## strontium zinc vanadium oxide SrZnV₂O₇ (P2₁/c, monoclinic), (100) surface, outermost layer O, subsurface O and SrZnVO₂, from the bulk band edges
r²SCAN results
valence band maximum below the vacuum level: 7.67 eV

## Hf3N4 (C2/m), Co on Hf's site, site 4i at 0.23 0 0.73, in the growth that favours it most
r²SCAN with HSE06 band edges results
remark: further charges may be stable
formation energy ΔEf with the Fermi level at the center of the bandgap: 4.02 eV

## Ga₂GeTe (I4̄2d, tetragonal), germanium-on-tellurium antisite defect (GeTe)
r²SCAN+rVV10 with HSE06 band edges results
remark: further charges may be stable
number of unpaired electrons (q = -1): 1
number of unpaired electrons (q = -2): 0.00

## yttrium bismuth oxide Y₂BiO₂ (I4/mmm, tetragonal), (001) surface, outermost layer a half layer of Bi, subsurface Y
r²SCAN results
work function φ: 5.34 eV

## lithium erbium selenide LiErSe₂ (R3̄m, rhombohedral), (0001) surface, outermost layer a half layer of Li, subsurface Se
r²SCAN results
surface energy σ: 0.33 J/m²

## 2H-tungsten ditelluride (P6₃/mmc, hexagonal), neutral tungsten vacancy defect (VW), under tungsten-rich conditions
r²SCAN+rVV10 results
E_f: 3.26 eV

## C15 NbCr2 (Fd-3m), (111) surface, ending in 3 Cr over Nb
r²SCAN results
work function φ: 5.03 eV

## wurtzite GaN (P63mc), Cd on Ga's site next to interstitial F
HSE results
remark: Cd_Ga–F_i(+1) can rearrange into a lower defect; Cd_Ga–F_i can rearrange into a lower defect; F_i can rearrange into a lower defect
complex binding energy for Cd_Ga⁰ + Fᵢ¹⁺ → (Cd_Ga–Fᵢ)¹⁺ (energy released on pairing): 0.30 eV